Relaxed structures from a DFT study of Cr on C's site in SiC (P63mc)

They can include metastable forms and reference structures, such as a clean host or a free molecule. Learned potentials proposed many of the starting structures, and made any amorphous part.

A periodic cell (C47CrSi48, charge +2, net moment 2 μB), relaxed in DD-RSH-CAM with forces of up to 0.15 eV/Å left:
96
Lattice="0 0 10.0772 9.2335 5.3309 0 0 10.6619 0" pbc="T T T"
Si 0.026 5.323 0.003
Si 3.091 5.31 0.003
Si 6.174 10.649 0.005
Si 4.631 13.298 0.003
Cr 8.066 6.006 1.375
C 1.603 2.7 1.893
C 0.018 5.303 1.893
C 3.106 5.345 1.89
C 6.173 5.325 1.896
C 1.513 8.003 1.872
C 4.605 7.995 1.884
C 7.702 7.975 1.898
C 6.15 10.615 1.891
C 3.054 10.667 1.874
C 7.689 13.244 1.893
C 4.643 13.316 1.892
Si 4.626 4.425 2.541
Si 1.577 4.462 2.53
Si 0.003 7.069 2.528
Si 3.076 7.112 2.523
Si 1.533 9.768 2.502
Si 4.607 9.761 2.523
Si 7.708 9.765 2.543
Si 3.106 12.441 2.53
Si 6.149 12.384 2.531
Si 6.096 7.133 2.583
Si 0.133 1.931 2.691
Si 7.626 14.906 2.679
C 1.556 4.436 4.419
C 4.627 4.43 4.423
C 0.008 7.088 4.416
C 3.088 7.1 4.407
C 6.167 7.093 4.444
C 1.528 9.772 4.382
C 4.622 9.757 4.407
C 7.704 9.759 4.425
C 3.092 12.43 4.417
C 6.163 12.414 4.419
C 0.033 1.795 4.51
C 7.688 15.057 4.503
Si 0.017 5.315 5.047
Si 3.09 5.325 5.044
Si 1.548 7.978 5.021
Si 4.617 7.989 5.049
Si 0.011 10.648 5.049
Si 6.161 10.643 5.045
Si 3.092 10.652 5.021
Si 4.633 13.31 5.046
Si 1.586 2.679 5.08
Si 6.152 5.311 5.071
Si 7.702 7.999 5.073
Si 7.699 13.271 5.076
C 1.574 2.666 6.944
C 0.019 5.313 6.931
C 3.101 5.315 6.929
C 1.567 7.974 6.901
C 4.632 7.981 6.929
C 0.03 10.636 6.931
C 3.105 10.638 6.901
C 6.174 10.639 6.929
C 4.636 13.309 6.931
C 7.705 13.285 6.941
C 6.172 5.312 6.952
C 7.712 7.979 6.955
Si 7.72 6.196 7.538
Si 0.025 8.83 7.508
Si 3.095 8.869 7.545
Si 1.592 11.545 7.51
Si 0.03 3.544 7.556
Si 3.111 3.545 7.571
Si 1.562 6.199 7.551
Si 4.628 6.21 7.555
Si 6.165 8.87 7.555
Si 4.64 11.53 7.551
Si 7.713 11.517 7.57
Si 6.174 14.185 7.555
C 1.567 6.192 9.45
C 7.731 6.189 9.445
C 0.04 8.792 9.389
C 3.097 8.868 9.446
C 1.63 11.551 9.392
C 0.033 3.547 9.452
C 3.105 3.538 9.465
C 4.622 6.212 9.45
C 6.16 8.875 9.45
C 4.649 11.53 9.45
C 7.716 11.525 9.465
C 6.172 14.181 9.451
Si 0.165 10.555 9.823
Si 6.1 5.273 10.029
Si 7.711 8.064 10.029
Si 1.566 2.651 10.075
Si 1.571 7.955 10.057
Si 4.626 7.984 10.073
Si 3.123 10.643 10.059
Si 7.713 13.3 10.075

A periodic cell (C47CrSi48, charge +1, net moment 3 μB), relaxed in DD-RSH-CAM:
96
Lattice="0 0 10.0772 9.2335 5.3309 0 0 10.6619 0" pbc="T T T"
Si 3.069 5.324 0.006
Si 1.527 7.98 0
Si 4.608 7.981 0.005
Si 7.675 7.994 0
Si 6.146 10.656 0.006
Si 9.216 10.661 0.005
Cr 1.079 11.282 1.454
C 1.528 2.667 1.904
C 4.629 2.672 1.884
C 3.103 5.301 1.89
C 6.211 5.354 1.868
C 1.566 7.892 1.895
C 4.601 7.996 1.893
C 7.618 8.072 1.894
C 9.225 10.648 1.893
C 3.073 10.651 1.904
C 6.141 10.698 1.891
C 7.741 13.364 1.868
Si 7.841 4.526 2.437
Si 1.543 4.446 2.531
Si 4.659 4.438 2.516
Si 0.004 7.082 2.521
Si 3.1 7.055 2.527
Si 6.136 7.124 2.521
Si 4.621 9.775 2.531
Si 7.66 9.819 2.527
Si 6.173 12.476 2.516
Si 3.116 1.799 2.576
Si 9.082 7.297 2.688
Si 1.627 9.546 2.69
C 3.075 1.775 4.447
C 1.546 4.446 4.421
C 4.63 4.439 4.404
C 7.738 4.467 4.357
C 0.008 7.103 4.414
C 3.088 7.095 4.418
C 6.155 7.117 4.413
C 4.624 9.777 4.421
C 7.689 9.788 4.418
C 6.16 12.451 4.404
C 9.213 7.157 4.517
C 1.571 9.73 4.518
Si 0.013 0.007 5.044
Si 4.629 2.672 5.045
Si 0 5.331 5.044
Si 3.092 5.324 5.042
Si 6.171 5.333 5.003
Si 4.617 7.995 5.044
Si 6.157 10.676 5.042
Si 7.705 13.34 5.003
Si 1.543 2.686 5.075
Si 1.553 7.951 5.081
Si 7.663 8.03 5.081
Si 3.099 10.654 5.075
C 4.613 2.663 6.929
C 3.074 5.318 6.929
C 6.145 5.32 6.89
C 9.221 5.323 6.932
C 1.542 7.963 6.943
C 4.609 7.992 6.93
C 7.668 8.015 6.943
C 6.144 10.664 6.929
C 9.226 10.657 6.93
C 7.681 13.322 6.89
C 1.534 2.663 6.955
C 3.075 10.658 6.955
Si 6.154 3.552 7.541
Si 4.611 6.211 7.548
Si 7.656 6.229 7.507
Si 7.685 11.548 7.548
Si 9.224 14.177 7.508
Si 3.08 3.55 7.564
Si 1.535 6.196 7.573
Si 3.071 8.869 7.56
Si 6.135 8.892 7.573
Si 9.217 8.886 7.56
Si 1.529 11.543 7.556
Si 4.615 11.553 7.564
C 6.148 3.549 9.443
C 4.595 6.211 9.446
C 7.611 6.237 9.379
C 7.677 11.535 9.447
C 9.207 14.135 9.379
C 1.516 0.875 9.457
C 3.075 3.549 9.457
C 1.529 6.202 9.465
C 3.067 8.862 9.454
C 6.136 8.884 9.464
C 9.209 8.887 9.454
C 4.612 11.55 9.457
Si 9.064 5.234 9.853
Si 1.518 2.708 10.046
Si 3.105 10.621 10.045
Si 4.612 2.662 10.076
Si 6.124 5.329 10.059
Si 7.677 13.301 10.059

A periodic cell (C47CrSi48, net moment 2 μB), relaxed in DD-RSH-CAM with forces of up to 0.11 eV/Å left:
96
Lattice="0 0 10.0772 9.2335 5.3309 0 0 10.6619 0" pbc="T T T"
Si 4.611 2.663 0.003
Si 3.068 5.32 0.01
Si 1.527 7.982 0
Si 4.605 7.985 0.006
Si 7.676 7.993 -0.001
Si 6.141 10.659 0.01
Si 9.218 10.658 0.006
Cr 0.924 11.192 1.524
C 1.526 2.667 1.905
C 4.623 2.67 1.885
C 3.106 5.295 1.893
C 6.211 5.353 1.871
C 1.574 7.878 1.888
C 4.603 7.999 1.893
C 7.609 8.085 1.887
C 9.229 10.649 1.893
C 3.073 10.65 1.905
C 6.138 10.703 1.894
C 7.74 13.361 1.872
Si 7.934 15.24 2.406
Si 1.544 4.436 2.527
Si 4.666 4.439 2.511
Si 0 7.087 2.514
Si 3.105 7.051 2.522
Si 6.137 7.117 2.513
Si 4.613 9.781 2.527
Si 7.659 9.824 2.522
Si 6.176 12.483 2.511
Si 3.096 1.788 2.559
Si 9.087 7.347 2.694
Si 1.673 9.526 2.697
C 3.072 1.774 4.442
C 1.548 4.449 4.421
C 4.63 4.439 4.403
C 7.737 4.466 4.365
C 0.009 7.106 4.412
C 3.091 7.095 4.416
C 6.159 7.116 4.411
C 4.628 9.778 4.421
C 7.69 9.79 4.416
C 6.16 12.451 4.403
C 9.217 7.162 4.524
C 1.579 9.731 4.526
Si 0.009 0.004 5.036
Si 4.627 2.671 5.038
Si 0.002 5.334 5.041
Si 3.095 5.324 5.039
Si 6.18 5.325 4.997
Si 4.621 7.996 5.04
Si 6.159 10.679 5.04
Si 7.702 13.35 4.998
Si 1.544 2.688 5.075
Si 1.556 7.953 5.08
Si 7.666 8.032 5.08
Si 3.101 10.655 5.076
C 4.611 2.662 6.928
C 3.075 5.317 6.929
C 6.141 5.32 6.887
C 9.221 5.323 6.928
C 1.545 7.961 6.941
C 4.609 7.992 6.929
C 7.667 8.018 6.941
C 6.142 10.665 6.93
C 9.227 10.657 6.93
C 7.679 13.319 6.888
C 1.536 2.664 6.955
C 3.075 10.659 6.955
Si 4.612 6.21 7.55
Si 7.654 6.229 7.503
Si 6.154 14.214 7.543
Si 9.223 14.174 7.504
Si 1.527 0.881 7.564
Si 3.079 3.547 7.57
Si 1.536 6.196 7.574
Si 3.071 8.873 7.563
Si 6.134 8.893 7.573
Si 9.22 8.884 7.563
Si 7.684 11.549 7.55
Si 4.612 11.554 7.57
C 6.15 3.55 9.444
C 4.593 6.212 9.446
C 7.607 6.242 9.367
C 7.676 11.532 9.447
C 9.21 14.129 9.369
C 1.516 0.875 9.451
C 3.073 3.545 9.462
C 1.531 6.2 9.463
C 3.067 8.869 9.456
C 6.135 8.887 9.463
C 9.213 8.882 9.456
C 4.607 11.551 9.462
Si 9.078 5.242 9.821
Si 1.519 2.682 10.064
Si 6.128 5.332 10.069
Si 3.082 10.637 10.064
Si 7.682 13.303 10.07

A periodic cell (C47CrSi48, charge -1, net moment 1 μB), relaxed in DD-RSH-CAM with forces of up to 0.23 eV/Å left:
96
Lattice="0 0 10.0772 9.2335 5.3309 0 0 10.6619 0" pbc="T T T"
Si 1.506 2.664 0.013
Si 4.607 2.666 0.007
Si 3.068 5.318 0.011
Si 1.525 7.995 0.01
Si 4.61 7.987 0.008
Si 7.687 7.983 0.017
Si 6.146 10.664 0.013
Si 9.22 10.656 0.01
Cr 0.909 11.129 1.483
C 1.536 2.67 1.909
C 0.002 5.323 1.896
C 3.112 5.3 1.893
C 6.225 5.358 1.865
C 1.581 7.901 1.902
C 4.609 7.999 1.893
C 7.625 8.085 1.905
C 3.082 10.65 1.905
C 6.146 10.707 1.894
C 4.623 13.328 1.888
C 7.753 13.372 1.867
Si 8.004 15.277 2.359
Si 1.55 4.426 2.523
Si 4.677 4.439 2.503
Si 0.01 7.097 2.514
Si 3.106 7.06 2.522
Si 6.149 7.123 2.511
Si 4.613 9.788 2.521
Si 7.669 9.822 2.525
Si 6.185 12.493 2.505
Si 3.068 1.774 2.556
Si 9.115 7.251 2.658
Si 1.634 9.58 2.72
C 7.753 4.476 4.343
C 4.636 4.439 4.397
C 1.553 4.453 4.421
C 0.015 7.109 4.414
C 3.099 7.094 4.418
C 6.16 7.119 4.41
C 4.635 9.781 4.42
C 7.695 9.8 4.419
C 3.07 12.432 4.441
C 6.165 12.459 4.4
C 9.215 7.174 4.518
C 1.596 9.72 4.554
Si 0.023 0.015 5.023
Si 4.625 2.67 5.031
Si 0.008 5.338 5.04
Si 3.1 5.324 5.036
Si 6.191 5.325 4.981
Si 4.627 7.999 5.038
Si 6.163 10.685 5.037
Si 7.71 13.364 4.986
Si 1.539 2.686 5.071
Si 1.566 7.951 5.085
Si 7.675 8.037 5.068
Si 3.106 10.653 5.083
C 4.612 2.664 6.923
C 3.077 5.317 6.929
C 6.14 5.319 6.871
C 9.222 5.329 6.92
C 1.547 7.958 6.947
C 4.612 7.996 6.93
C 7.667 8.025 6.932
C 6.145 10.67 6.929
C 9.23 10.657 6.931
C 7.682 13.325 6.881
C 1.536 2.661 6.956
C 3.079 10.661 6.962
Si 6.155 3.555 7.538
Si 4.614 6.211 7.546
Si 7.65 6.234 7.485
Si 7.689 11.554 7.549
Si 9.226 14.183 7.503
Si 3.077 3.545 7.574
Si 1.538 6.197 7.579
Si 3.072 8.874 7.568
Si 6.139 8.896 7.577
Si 9.221 8.882 7.567
Si 1.526 11.54 7.578
Si 4.614 11.557 7.573
C 7.581 6.254 9.334
C 6.147 3.552 9.44
C 4.59 6.213 9.443
C 7.682 11.539 9.445
C 9.21 14.145 9.363
C 3.064 3.541 9.463
C 1.53 6.204 9.469
C 3.071 8.87 9.46
C 6.142 8.891 9.467
C 9.216 8.881 9.459
C 1.518 11.53 9.454
C 4.611 11.554 9.463
Si 9.041 5.269 9.832
Si 6.128 5.335 10.064
Si 3.086 10.637 10.071
Si 7.687 13.313 10.068

A periodic cell (C47CrSi48, charge -2), relaxed in DD-RSH-CAM with forces of up to 0.19 eV/Å left:
96
Lattice="0 0 10.0772 9.2335 5.3309 0 0 10.6619 0" pbc="T T T"
Si 1.49 2.648 0.013
Si 4.602 2.657 0.006
Si 3.063 5.315 0.011
Si 1.506 8.012 0.029
Si 4.598 7.984 0.011
Si 7.691 7.959 0.028
Si 3.04 10.628 0.013
Si 6.134 10.656 0.011
Si 9.214 10.651 0.011
Cr 0.879 11.168 1.535
C 1.532 2.664 1.905
C 4.622 2.668 1.888
C 3.116 5.287 1.894
C 6.243 5.359 1.866
C 1.586 7.866 1.918
C 4.599 7.996 1.898
C 7.606 8.101 1.918
C 9.225 10.647 1.898
C 3.073 10.657 1.905
C 6.136 10.715 1.894
C 7.762 13.389 1.866
Si 8.099 15.336 2.331
Si 1.545 4.413 2.519
Si 4.689 4.438 2.499
Si 3.103 7.045 2.529
Si 0.007 7.091 2.513
Si 6.144 7.122 2.512
Si 4.594 9.794 2.52
Si 7.654 9.825 2.529
Si 6.188 12.504 2.498
Si 3.06 1.767 2.56
Si 9.09 7.247 2.655
Si 1.586 9.577 2.654
C 7.761 4.481 4.337
C 3.067 1.771 4.443
C 4.639 4.437 4.397
C 1.551 4.453 4.421
C 0.011 7.106 4.415
C 3.1 7.088 4.425
C 6.159 7.118 4.414
C 4.633 9.779 4.421
C 7.689 9.802 4.425
C 6.162 12.46 4.397
C 9.209 7.191 4.522
C 1.599 9.71 4.522
Si 0.036 0.02 5.004
Si 4.622 2.668 5.033
Si 0.005 5.338 5.04
Si 3.101 5.319 5.037
Si 6.2 5.322 4.978
Si 4.626 7.997 5.041
Si 6.157 10.687 5.038
Si 7.709 13.37 4.979
Si 1.534 2.686 5.072
Si 1.564 7.955 5.077
Si 7.672 8.038 5.077
Si 3.094 10.647 5.072
C 4.609 2.66 6.927
C 3.073 5.315 6.932
C 6.143 5.318 6.874
C 9.226 5.326 6.908
C 1.541 7.955 6.942
C 4.605 7.995 6.933
C 7.66 8.018 6.942
C 6.14 10.665 6.932
C 9.227 10.652 6.933
C 7.677 13.322 6.874
C 1.532 2.663 6.956
C 3.072 10.657 6.956
Si 6.154 3.552 7.538
Si 4.615 6.208 7.548
Si 7.662 6.221 7.5
Si 7.684 11.553 7.548
Si 9.219 14.185 7.501
Si 1.52 0.876 7.584
Si 3.072 3.542 7.577
Si 1.533 6.199 7.584
Si 3.062 8.873 7.573
Si 6.135 8.889 7.584
Si 9.216 8.876 7.573
Si 4.605 11.551 7.577
C 7.606 6.227 9.344
C 9.196 14.134 9.344
C 1.523 0.879 9.449
C 6.143 3.546 9.441
C 4.59 6.209 9.444
C 7.673 11.531 9.444
C 3.06 3.538 9.465
C 1.524 6.206 9.473
C 3.057 8.865 9.464
C 6.136 8.878 9.473
C 9.206 8.877 9.464
C 4.595 11.542 9.464
Si 9.085 15.906 9.92
Si 6.137 5.335 10.065
Si 7.688 13.309 10.066

A periodic cell (C47CrSi48, charge +2, net moment 4 μB), relaxed in DD-RSH-CAM with forces of up to 0.14 eV/Å left:
96
Lattice="0 0 10.0772 9.2335 5.3309 0 0 10.6619 0" pbc="T T T"
Si 1.57 2.67 0.003
Si 0.026 5.323 0.007
Si 3.096 5.32 0.005
Si 4.634 7.98 0
Si 6.17 10.642 0.007
Si 4.631 13.299 0.007
Si 7.699 13.29 0.005
Cr 8.156 5.944 1.441
C 1.64 2.734 1.891
C 0.024 5.303 1.895
C 6.172 5.301 1.897
C 3.109 5.36 1.89
C 1.51 8.013 1.881
C 4.618 7.988 1.887
C 7.724 7.982 1.897
C 6.14 10.604 1.892
C 3.045 10.663 1.882
C 7.677 13.195 1.893
C 4.645 13.309 1.894
Si 4.622 4.423 2.534
Si 1.589 4.482 2.531
Si 0.008 7.063 2.53
Si 3.081 7.122 2.525
Si 1.493 9.793 2.514
Si 4.601 9.751 2.525
Si 7.706 9.767 2.534
Si 3.114 12.439 2.53
Si 6.139 12.363 2.532
Si 6.122 7.116 2.577
Si 0.175 1.987 2.672
Si 7.6 14.841 2.671
C 1.557 4.439 4.42
C 4.622 4.428 4.42
C 0.008 7.087 4.419
C 3.088 7.101 4.412
C 6.17 7.09 4.443
C 1.526 9.773 4.399
C 4.62 9.755 4.411
C 7.703 9.762 4.42
C 3.093 12.43 4.419
C 6.16 12.412 4.421
C 0.036 1.797 4.497
C 7.685 15.05 4.5
Si 0.015 5.314 5.047
Si 3.09 5.326 5.045
Si 1.546 7.979 5.023
Si 4.619 7.988 5.048
Si 0.006 10.649 5.043
Si 6.159 10.642 5.045
Si 3.09 10.652 5.023
Si 4.632 13.311 5.047
Si 1.588 2.681 5.077
Si 6.147 5.307 5.062
Si 7.703 8.003 5.061
Si 7.698 13.266 5.078
C 1.575 2.671 6.944
C 0.018 5.313 6.932
C 3.099 5.319 6.931
C 6.164 5.311 6.943
C 1.564 7.975 6.908
C 4.631 7.981 6.931
C 7.71 7.987 6.943
C 0.021 10.642 6.947
C 3.104 10.64 6.908
C 6.17 10.638 6.931
C 4.635 13.31 6.932
C 7.702 13.282 6.945
Si 7.694 6.212 7.518
Si 0.019 8.82 7.503
Si 1.6 11.557 7.502
Si 0.027 3.545 7.558
Si 3.114 3.55 7.572
Si 1.56 6.199 7.556
Si 4.626 6.21 7.559
Si 3.095 8.868 7.551
Si 6.163 8.871 7.56
Si 4.64 11.533 7.556
Si 7.71 11.512 7.573
Si 6.171 14.187 7.558
C 7.71 6.204 9.432
C 0.028 8.806 9.41
C 1.621 11.559 9.407
C 0.036 3.548 9.453
C 3.108 3.545 9.464
C 1.564 6.201 9.454
C 4.632 6.209 9.453
C 3.098 8.868 9.451
C 6.168 8.868 9.453
C 4.642 11.529 9.454
C 7.714 11.521 9.465
C 6.173 14.179 9.453
Si 0.112 10.595 9.634
Si 6.12 5.272 10.04
Si 7.723 8.045 10.039
Si 1.573 7.965 10.072
Si 3.118 10.638 10.073

A periodic cell (C47CrSi48, charge +3, net moment 3 μB), relaxed in DD-RSH-CAM with forces of up to 0.15 eV/Å left:
96
Lattice="0 0 10.0772 9.2335 5.3309 0 0 10.6619 0" pbc="T T T"
Si 3.07 5.344 -0.001
Si 4.62 7.978 0.002
Si 6.163 10.651 0.001
Si 9.219 10.673 0
Cr 1.221 11.33 1.309
C 1.536 2.647 1.897
C 4.632 2.674 1.885
C 3.081 5.316 1.886
C 6.179 5.345 1.87
C 1.534 7.963 1.892
C 4.604 7.993 1.894
C 7.661 8.004 1.886
C 9.227 10.649 1.892
C 3.074 10.662 1.907
C 6.141 10.668 1.888
C 7.72 13.337 1.872
Si 4.627 4.442 2.527
Si 1.539 4.467 2.541
Si 3.091 7.077 2.534
Si 6.135 7.112 2.534
Si 4.638 9.756 2.55
Si 7.675 9.801 2.533
Si 6.16 12.445 2.528
Si 9.231 12.419 2.535
Si 7.641 15.071 2.529
Si 3.152 12.477 2.595
Si 9.142 7.332 2.713
Si 1.676 9.587 2.733
C 1.538 4.439 4.42
C 4.616 4.438 4.408
C 0.002 7.101 4.419
C 3.078 7.1 4.419
C 6.151 7.109 4.417
C 4.617 9.772 4.428
C 7.69 9.775 4.416
C 6.154 12.439 4.41
C 7.705 15.108 4.386
C 9.22 7.13 4.503
C 1.558 9.744 4.524
C 3.079 12.436 4.45
Si 3.082 5.327 5.045
Si 6.143 5.334 5.027
Si 6.157 10.665 5.047
Si 9.228 10.658 5.049
Si 7.694 13.312 5.029
Si 1.554 2.685 5.078
Si 1.544 7.946 5.087
Si 4.612 7.991 5.051
Si 7.654 8.021 5.078
Si 3.105 10.66 5.087
Si 4.631 13.334 5.054
Si 9.225 15.984 5.053
C 4.613 2.663 6.931
C 3.068 5.324 6.929
C 6.135 5.319 6.901
C 9.21 5.321 6.928
C 1.539 7.971 6.946
C 4.611 7.99 6.932
C 7.674 8.01 6.938
C 6.147 10.659 6.93
C 9.226 10.66 6.93
C 7.677 13.318 6.905
C 1.534 2.667 6.952
C 3.076 10.659 6.962
Si 1.526 0.885 7.523
Si 6.15 3.551 7.546
Si 7.645 6.23 7.499
Si 9.216 8.893 7.549
Si 9.219 14.175 7.507
Si 3.086 3.558 7.554
Si 1.532 6.202 7.572
Si 4.604 6.213 7.551
Si 3.076 8.866 7.553
Si 6.138 8.889 7.568
Si 7.685 11.544 7.553
Si 4.625 11.556 7.556
C 1.519 0.885 9.427
C 6.149 3.551 9.446
C 7.604 6.24 9.38
C 3.081 8.86 9.449
C 9.214 8.897 9.446
C 9.206 14.15 9.395
C 3.09 3.567 9.453
C 1.529 6.217 9.467
C 4.599 6.215 9.45
C 6.146 8.882 9.464
C 7.683 11.541 9.452
C 4.635 11.559 9.453
Si 9.067 5.258 9.78
Si 1.536 2.764 10.011
Si 3.171 10.605 10.012
Si 4.618 2.669 10.072
Si 6.117 5.323 10.053
Si 1.53 7.994 10.068
Si 7.683 7.994 10.06
Si 7.67 13.304 10.055

A periodic cell (C47CrSi48, charge +3, net moment 5 μB), relaxed in DD-RSH-CAM with forces of up to 0.16 eV/Å left:
96
Lattice="0 0 10.0772 9.2335 5.3309 0 0 10.6619 0" pbc="T T T"
Si 4.612 2.663 0.004
Si 3.077 5.331 0
Si 4.619 7.981 0.002
Si 6.155 10.66 0
Si 9.221 10.671 0.002
Cr 0.988 0.571 1.403
C 1.516 2.657 1.902
C 4.618 2.666 1.891
C 3.091 5.308 1.886
C 6.189 5.345 1.881
C 1.548 7.921 1.889
C 4.606 7.992 1.892
C 7.635 8.041 1.888
C 3.058 10.645 1.902
C 6.14 10.684 1.887
C 9.225 10.654 1.892
C 7.723 13.348 1.881
Si 4.637 4.433 2.529
Si 1.542 4.47 2.536
Si 7.713 4.452 2.528
Si 3.107 7.054 2.534
Si 6.133 7.113 2.536
Si 4.642 9.762 2.536
Si 7.663 9.825 2.534
Si 9.226 12.416 2.536
Si 6.157 12.46 2.528
Si 3.112 1.797 2.579
Si 9.118 7.422 2.72
Si 1.75 9.517 2.72
C 3.075 1.775 4.444
C 1.54 4.442 4.42
C 4.619 4.436 4.412
C 7.708 4.45 4.408
C -0.001 7.101 4.421
C 3.081 7.095 4.42
C 6.15 7.11 4.421
C 4.617 9.774 4.42
C 7.685 9.782 4.42
C 6.152 12.444 4.412
C 9.215 7.14 4.505
C 1.558 9.741 4.505
Si 3.086 5.322 5.049
Si 6.146 5.333 5.027
Si 9.228 5.327 5.049
Si 4.612 7.994 5.049
Si 6.152 10.673 5.049
Si 9.229 10.659 5.049
Si 7.692 13.317 5.027
Si 1.558 2.688 5.075
Si 4.627 2.671 5.056
Si 1.543 7.938 5.08
Si 7.646 8.028 5.08
Si 3.107 10.666 5.075
C 1.537 2.675 6.947
C 4.615 2.664 6.938
C 3.075 5.323 6.933
C 6.137 5.322 6.908
C 1.546 7.967 6.94
C 4.611 7.993 6.932
C 7.673 8.017 6.94
C 3.085 10.654 6.947
C 6.147 10.662 6.933
C 9.229 10.658 6.932
C 7.678 13.315 6.908
C 9.222 5.323 6.962
Si 1.565 0.902 7.508
Si 7.631 6.247 7.495
Si 9.226 14.145 7.495
Si 3.087 3.558 7.562
Si 6.152 3.551 7.553
Si 1.538 6.195 7.571
Si 4.606 6.217 7.556
Si 3.079 8.868 7.558
Si 6.134 8.895 7.571
Si 9.22 8.893 7.558
Si 7.688 11.541 7.556
Si 4.625 11.555 7.562
C 1.541 0.889 9.426
C 7.629 6.243 9.402
C 9.222 14.146 9.403
C 6.149 3.55 9.452
C 3.081 3.554 9.459
Si 9.14 5.277 9.506
C 1.535 6.208 9.464
C 4.61 6.213 9.454
C 3.076 8.864 9.453
C 6.144 8.886 9.464
C 9.216 8.893 9.452
C 7.686 11.547 9.454
C 4.618 11.552 9.459
Si 1.526 2.73 10.032
Si 3.127 10.618 10.033
Si 6.13 5.317 10.07
Si 1.547 7.978 10.068
Si 7.683 8.012 10.068
Si 7.67 13.311 10.07

A periodic cell (C47CrSi48, charge +4, net moment 4 μB), relaxed in HSE06 with forces of up to 0.18 eV/Å left:
96
Lattice="0 0 10.0772 9.2335 5.3309 0 0 10.6619 0" pbc="T T T"
Si 1.541 2.68 0.004
Si 0.014 5.334 0.012
Si 3.084 5.326 0.011
Si 1.56 7.992 0.018
Si 4.624 7.986 0.016
Si 3.086 10.636 0.015
Si 6.16 10.648 0.011
Si 4.612 13.302 0.011
Si 7.674 13.307 0.009
Cr 8.673 5.631 1.097
C 1.577 2.666 1.906
C 0.026 5.313 1.899
C 3.109 5.339 1.895
C 6.25 5.319 1.886
C 7.743 7.902 1.884
C 1.522 8.008 1.906
C 4.635 7.978 1.9
C 6.165 10.611 1.895
C 3.056 10.659 1.903
C 4.639 13.305 1.898
C 7.706 13.283 1.91
Si 4.619 4.407 2.535
Si 1.576 4.468 2.54
Si 0.016 7.076 2.548
Si 3.095 7.107 2.538
Si 4.621 9.745 2.536
Si 7.722 9.774 2.532
Si 3.106 12.429 2.545
Si 6.144 12.381 2.541
Si 6.158 7.096 2.557
Si 1.555 9.759 2.581
Si 0.082 1.984 2.712
Si 7.538 14.913 2.724
C 1.554 4.438 4.423
C 4.631 4.429 4.417
C 0.008 7.09 4.433
C 3.09 7.099 4.421
C 6.169 7.092 4.436
C 4.627 9.755 4.42
C 7.707 9.755 4.415
C 3.093 12.43 4.429
C 6.162 12.416 4.423
C 0.02 1.78 4.517
C 1.541 9.765 4.457
C 7.696 15.075 4.524
Si 3.091 5.326 5.049
Si 1.554 7.963 5.043
Si 6.162 10.641 5.048
Si 3.111 10.655 5.038
Si 1.595 2.687 5.069
Si 0.014 5.314 5.053
Si 6.13 5.328 5.071
Si 4.619 7.988 5.053
Si 7.679 8.008 5.067
Si 0.023 10.646 5.075
Si 4.633 13.313 5.054
Si 7.696 13.258 5.076
C 1.568 2.701 6.933
C 0.009 5.319 6.939
C 3.091 5.321 6.936
C 6.137 5.311 6.942
C 1.568 7.96 6.926
C 4.624 7.985 6.94
C 7.696 8.013 6.939
C 3.121 10.641 6.92
C 6.164 10.644 6.936
C 4.627 13.315 6.939
C 7.676 13.277 6.94
C 0.021 10.645 7.054
Si 7.593 6.273 7.491
Si 0.003 8.705 7.501
Si 1.699 11.633 7.491
Si 0.016 3.56 7.567
Si 3.114 3.565 7.582
Si 1.556 6.186 7.575
Si 4.602 6.218 7.572
Si 3.095 8.868 7.572
Si 6.144 8.888 7.573
Si 4.649 11.542 7.574
Si 7.696 11.504 7.582
Si 6.151 14.189 7.57
Si 0.066 10.619 8.98
C 7.693 6.214 9.409
C 1.56 11.561 9.431
C 9.227 14.185 9.442
C 3.085 3.547 9.476
C 0.016 3.556 9.457
C 1.549 6.222 9.469
C 4.624 6.215 9.466
C 3.083 8.876 9.466
C 6.161 8.871 9.467
C 4.618 11.53 9.469
C 7.702 11.539 9.475
C 6.155 14.193 9.46
Si 6.121 5.286 10.047
Si 7.713 8.036 10.047
